{"compound": "initially clean Au(100) after adsorption of 23.8 H atoms per nm²", "system": "removal of one surface atom as AuH(g), 1.34 nm² cell", "method": "r²SCAN+rVV10", "remark": "not checked against measurements; a rebuilt layer, which a real surface needn't reach; an upper bound", "removal energy at the easiest site found, with any ligands taken from the surface [eV]": 2.60}
{"compound": "the gas-phase abstraction AlH(CH3)2 + CF3 → AlH(CH2)(CH3) + CHF3", "method": "ωB97M-V//ωB97X-D3(BJ)", "enthalpy change of the reaction at 298 K [kJ/mol]": -34.7, "Gibbs free energy of the products relative to the reactants at 100 °C and 1 bar [kJ/mol]": -32.0, "Gibbs free energy of the products relative to the reactants at 200 °C and 1 bar [kJ/mol]": -31.7, "Gibbs free energy of the products relative to the reactants at 300 °C and 1 bar [kJ/mol]": -31.5, "Gibbs free energy of the products relative to the reactants at 400 °C and 1 bar [kJ/mol]": -31.4}
{"compound": "Rh(acac)3* -> Rh(acac)2* + acac* on Rh(111), C2H5 precoverage 3.2 per nm²", "system": "1.57 nm² cell, acac: acetylacetonate", "method": "harmonic transition-state theory on RPBE//rev-vdW-DF2", "remark": "any barrier to entering the layer is left out; DFT didn't follow the whole path; may be too fast, as any rise to the separated fragments isn't counted", "log₁₀ of the reaction probability per gas-surface collision at 300 °C, without blocking by the layer": -54.9}
{"compound": "amorphous oxide with a metal composition of In:Ga:Zn = 1:1:2", "system": "Zn atom (bonded to 4 O; 3.62 Å from the defect) at interstitial H (charge -1; as a hydroxyl; nearest metals Zn at 2.5 Å, Zn at 2.5 Å, Zn at 2.7 Å, Ga at 2.8 Å and In at 3.1 Å)", "method": "DFT (r2SCAN)", "remark": "such values missed their lab check; a learned potential made the glass; it may ionize in a larger cell; metals trap two of the electrons, and in HSE06 such forms are almost never as stable as charge +1; includes a lasting rearrangement of the glass", "C_Q (e²qQ/h) of ⁶⁷Zn [MHz]": 19.6, "asymmetry η_Q of the quadrupole coupling tensor": 0.22}
{"compound": "beta-N4Si3", "system": "point defect Tc_Si, charge 0, spin 1/2, about Cs symmetry, nucleus: Si with 4 N at 1.72 to 1.73 Å, 5.32 Å from the atom with the most spin, mean of 2 alike", "method": "DD-PBE0 on HSE06 geometries", "local spin population from Voronoi analysis [electrons]": 0.001}
{"compound": "reaction RuO(cymene)* → Ru(cymene)* + O* on Ru(10-15) precovered with 8.9 O per nm²", "system": "1.69 nm² cell, cymene: p-cymene", "method": "harmonic transition-state theory on RPBE//rev-vdW-DF2", "remark": "the layer rearranges into a higher form than its reference, and a lower one may exist; the layer has a lower arrangement that the search missed; the search may have missed a lower arrangement of the layer", "log10(k_f/s⁻¹) at 200 °C": 13.0, "log10(k_f/s⁻¹) at 300 °C": 13.1, "log10(k_f/s⁻¹) at 400 °C": 13.1}
{"compound": "nonpolar orthorhombic Pbcn polymorph of HfO2 at cation fractions of 6.25% La and 6.25% V", "system": "stress-free, one quasi-random Hf28La2V2O64 cell", "method": "DFT (r2SCAN)", "remark": "not checked against measurements", "pseudocubic lattice parameter, shortest axis [angstrom]": 4.942, "middle pseudocubic lattice parameter [angstrom]": 5.215, "longest pseudocubic lattice parameter [angstrom]": 5.738}
{"compound": "O diffusion along the coincidence interface of Rh(111) with Al-terminated α-Al2O3(0001)", "system": "matched at 3:1 surface cells, rotated by 30°, Al2O3 strained by -2.2% and -2.2%", "method": "RPBE", "remark": "the same calculation in r2SCAN missed its lab check; an idealized interface; some host atoms leave their sites in the lowest form; the cell's two interfaces act on each other across the thin layer", "relative stability of the O interstitial (energy above the lowest-energy O state there) [eV]": 0.00}
{"compound": "second transition state in the aqueous cleavage of the Si-O bond of Si(OH)3-OH by OH⁻", "system": "1 further explicit water, etchant at 1 mol/L, associative path; at this point: Si-O breaks and H transfer", "method": "B3LYP-D4/C-PCM", "Si–O(leaving group) distance [angstrom]": 2.357, "imaginary frequency (absolute value) [cm^-1]": 218}
{"compound": "Sr-Zr co-doped wurtzite GaN with 8.33% Sr and 8.33% Zr on the cation sites", "system": "stress-free, one quasi-random Ga40Sr4Zr4N48 cell", "method": "hybrid DFT (HSE06)", "remark": "not checked against measurements", "low-frequency dielectric constant for E ⊥ c, clamped cell": 10.61, "low-frequency dielectric constant for E ∥ c, clamped cell": 12.57}
{"compound": "gas-phase ion-pair formation e⁻ + PtCpMe3 → PtCpMe2⁺ + CH3⁻ + e⁻", "method": "ωB97M-V//ωB97X-D3(BJ)", "remark": "not checked against measurements", "thermodynamic energy threshold E_thr at 0 K [eV]": 9.15}
{"compound": "MgZnO2", "space_group": "Pmc21", "system": "Li on Mg's site, an ordered alloy, with the pure elements as reservoirs", "method": "r²SCAN with HSE06 band edges", "remark": "not checked against measurements", "formation energy (E_F = E_g/2) [eV]": 3.04, "ground-state defect charge for E_F − E_V = E_g/2 [e]": -1}